Calculated properties

[r2SCAN+rVV10] Tl2CdBr2Cl2 [I4/mmm], (001) slab: ionization energy = 6.77 eV
[DFT (r2SCAN)] Ca3C3Cl2 [Cmcm], (130) slab: ionization energy = 3.30 eV
[DFT (r2SCAN)] magnesium metaborate (MgB2O4) [C2/c], (100) slab: ionization energy = 7.15 eV
[DFT (r2SCAN)] ordered GeTe0.5S0.5 [P21/m], (100) slab: ionization energy = 4.69 eV
[r2SCAN+rVV10] Ba2Lu(BO3)2Cl [P21/m], (001) slab: ionization energy = 4.82 eV
[DFT (r2SCAN)] wurtz-stannite Ag2HgGeS4, (010) slab: ionization energy = 5.62 eV
[DFT (r2SCAN)] lead hexafluorozirconate (PbZrF6) [Cmme], (201) slab: ionization energy = 8.51 eV
[DFT (r2SCAN)] Ca2ZnAsN [P21/m], (012) slab: ionization energy = 3.86 eV
[r2SCAN+rVV10] CaPbCl4 [C2/m], (100) slab: ionization energy = 7.56 eV
[DFT (r2SCAN)] orthorhombic ZnSiN2 [Pna21], (110) surface: ionization energy = 5.03 eV
[DFT (r2SCAN)] tungsten dinitride (WN2) [P6422], (10-10) slab: ionization energy = 6.32 eV
[r2SCAN+rVV10] Li2CdSnS4 [Pmn21], (010) slab: ionization energy = 6.34 eV
[DFT (r2SCAN)] CaSn2O3 [Pnma], (010) slab: ionization energy = 3.89 eV
[r2SCAN+rVV10] Ag2HgGeSe3S [Pmn21], (010) surface: ionization energy = 5.38 eV
[DFT (r2SCAN)] GaSiTe [P-3m1], (0001) slab: ionization energy = 5.26 eV
[r2SCAN+rVV10] ordered Mg0.5Hg0.25Zn0.25Se [I-42m], (102) slab: ionization energy = 6.14 eV
[DFT (r2SCAN)] BaCd2O3 [Pmmn], (100) slab: ionization energy = 4.52 eV
[r2SCAN+U+rVV10] rocksalt burnt lime, (100) slab: ionization energy = 4.28 eV
[DFT (r2SCAN)] CsTl3Se2 [C2/m], (201) slab: ionization energy = 3.28 eV
[DFT (r2SCAN)] Sr7Mn4O15 [P21/c], (100) slab: ionization energy = 3.53 eV
[r2SCAN+rVV10] AgHg2GaSe4 [I-42m], (001) surface: ionization energy = 5.48 eV
[r2SCAN+rVV10] BaHo2Te4 [Pnma], (100) slab (remark: 4f levels left out): ionization energy = 4.50 eV
[DFT (r2SCAN)] 2H-copper aluminum dioxide [P63/mmc], (10-10) slab: ionization energy = 4.82 eV
[DFT (r2SCAN)] SrCuP [P63/mmc], (10-12) surface: ionization energy = 2.93 eV
[DFT (r2SCAN)] Ag2SiO3 [P212121], (011) surface: ionization energy = 5.51 eV
[DFT (r2SCAN)] lanthanum copper oxide (La2CuO4) [Cmce], (001) slab: ionization energy = 4.39 eV
[DFT (r2SCAN)] scandium orthotantalate (ScTaO4) [C2/m], (001) slab: ionization energy = 6.97 eV
[r2SCAN+rVV10] BiCuS2 [Pnma], (001) surface: ionization energy = 5.45 eV
[r2SCAN+rVV10] ZnSn(BO3)2 [R-3], (0001) slab: ionization energy = 6.49 eV
[DFT (r2SCAN)] SrSmAlO4 [I4mm], (110) slab (remark: 4f levels left out): ionization energy = 5.76 eV
[DFT (r2SCAN)] MgHg2Se3 [Imm2], (010) surface: ionization energy = 6.02 eV
[r2SCAN+rVV10] NbS2Br2 [C2/m], (001) slab: ionization energy = 5.82 eV